DFT results

Calculations on Cs3Rb3TeSe5 (P31m) (1 + 1 superlattice) with N12-SX yield a computed energy band gap of 1.77 eV.
Calculations on CoNiSi2 (Pmm2) (1 + 1 superlattice) with AM05 yield a computed energy band gap of 0.00 eV.
With AK13, we obtain for BaGaBi (P3m1) a computed energy band gap of 0.50 eV.
With PBE0, we obtain for HfGeO4 (#141) a computed energy band gap of 7.08 eV.
Calculations on AuTi3 (#123) with r²SCAN yield a computed energy band gap of 0.00 eV. As measured, AuTi3 (A15, Pm-3n) has a band gap of 0 eV (a metal, no gap).
With SCAN+rVV10, we obtain for ordered Sc2Sn0.5Ge0.5S (#13) (superlattice, 2/2 stacking) a computed energy band gap of 0.00 eV.
With HSE03, we obtain for CoFeNbMg (#129) (superlattice, 1/1 stacking) a computed energy band gap of 0.00 eV.
With HSE, we obtain for SrCdSb2 (P4/nmm) a computed energy band gap of 0.00 eV.
Calculations on Zn4CuCaBaGe3 (#115) (superlattice, 2/2 stacking) with HSE yield a computed energy band gap of 0.00 eV.
With GGA-PBEsol, we obtain for Mo2SiP (#26) (superlattice, 1/1 stacking) a computed energy band gap of 0.00 eV.
Calculations on Co3Ti (#139) with PBEsol+DMFT yield a computed energy band gap of 0.00 eV.
Calculations on PbSeS (P2/m) (1 + 1 superlattice) with r²SCANh yield a computed energy band gap of 0.97 eV.
Calculations on SnTe (#194) with HSE yield a computed energy band gap of 0.00 eV. As measured, SnTe (Fm-3m) has a band gap of 0.3 eV (0 K).
With HSE, we obtain for Pt2MgSi2 (#63) a computed energy band gap of 0.00 eV.
Calculations on Zn2Ni2Ge (#164) with SOGGA11 yield a computed energy band gap of 0.00 eV.
Calculations on Pd3TaMg2 (#123) with HSE yield a computed energy band gap of 0.00 eV.